[r²SCAN] Cu3Mn2O4F2 [C2/m]: average volume per atom = 11 Å³/atom